Simulation summary

1. silver antimonide (Ag3Sb) (Pmm2), Mg_Ag (site 3 of 3), 1 of 24 replaced: PET-OMat-S (machine-learned potential) ΔE_sub -0.55 eV
2. intermetallic NiAl2 (I4/mmm), Ga_Al, 1 of 18 replaced: TPSS (remark: doubtful: it includes the strain energy of another functional's geometry) ΔE_sub 0.14 eV
3. GeSb2Se4, Cl_Se (next to 3 Ge) in a sheet, 1 of 16 replaced: PET-OMat-S (machine-learned potential) ΔE_sub -0.76 eV
4. Si5GeN8 (Pm), O_N (site 1 of 8), 1 of 16 replaced: DFT (PBEsol) (remark: doubtful: it includes the strain energy of another functional's geometry) ΔE_sub 0.07 eV
5. tungsten molybdenum silicide (W2MoSi6) (C222), Re_Mo, 1 of 4 replaced: AM05 (remark: doubtful: it includes the strain energy of another functional's geometry) ΔE_sub 1.25 eV
6. magnesium zinc oxide (MgZn2O3) (P3m1), Au_Mg (site 1 of 2), 1 of 6 replaced: DFT (r2SCAN) (remark: doubtful: it includes the strain energy of another functional's geometry) ΔE_sub 7.77 eV
7. reidite (ZrSiO4) (I41/a), V substituting for Zr, 1 in 4: DFT (PBEsol) (remark: doubtful) ΔE_sub 5.27 eV
8. face-centered cubic Ni, Cu_Ni, 1 of 27 replaced: SevenNet-l3i5 (machine-learned potential) ΔE_sub 0.07 eV
9. SnPtSSe3 (P3m1), Br substituting for S, 1 in 4: PBE+D3(BJ) ΔE_sub 0.02 eV
10. intermetallic Li5In4 (P-3m1), Al_In (next to 3 In and 11 Li), 1 of 16 replaced: DFT (PBEsol) ΔE_sub 0.43 eV
11. Ta2CN (Pmma), H_N, 1 of 8 replaced: RPBE (remark: doubtful: it includes the strain energy of another functional's geometry) ΔE_sub 2.94 eV
12. LiSrSbS3 (P21/c), Co_Li, 1 of 4 replaced: DFT (PBE) ΔE_sub 2.87 eV
13. cubic Hf3N4, Ge_N, 1 of 16 replaced: SevenNet-l3i5 (machine-learned potential) ΔE_sub 5.38 eV
14. In4TeSe2S (P3m1), P_S, 1 of 4 replaced: PET-OMat-S+D3(BJ) (machine-learned potential) ΔE_sub 1.48 eV
15. La4Sb3 (I-43d), Pb substituting for Sb, 1 in 12: PET-MAD-S 1.6 (machine-learned potential) ΔE_sub 1.09 eV
16. MoSi5C6 (Cm), B_C (site 6 of 6), 1 of 18 replaced: DFT (PBEsol) ΔE_sub 0.30 eV
17. intermetallic Cs4Au7Sn2 (R-3m), Bi_Sn, 1 of 4 replaced: DFT (PBEsol) ΔE_sub 0.43 eV
18. gray selenium (Se), Sb_Se, 1 of 27 replaced: PBE+D3(BJ) (remark: doubtful) ΔE_sub -0.14 eV
19. LiInO2 (I41/amd), Mn substituting for Li, 1 in 8: DFT (r2SCAN) ΔE_sub 2.22 eV
20. zinc-blende AlAs, Te_As, 1 of 16 replaced: PET-OMat-S (machine-learned potential) ΔE_sub 0.53 eV
21. strontium titanium ruthenium oxide (Sr2TiRuO6) (P4/mmm), H_O (next to 2 Ru), 1 of 24 replaced: DFT (LDA) (remark: doubtful: it includes the strain energy of another functional's geometry) ΔE_sub 3.61 eV
22. titanium sulfide (TiS) (P-6m2), Hf_Ti, 1 of 18 replaced: DFT (PBE) ΔE_sub 0.05 eV
23. GaAlPAs (Pmm2), Zn_Al, 1 of 8 replaced: DFT (PBEsol) ΔE_sub 1.13 eV
24. magnesium scandium selenide (MgSc2Se4) (I41/amd), Cu_Mg, 1 of 4 replaced: PET-OMAD-S (machine-learned potential) ΔE_sub 2.35 eV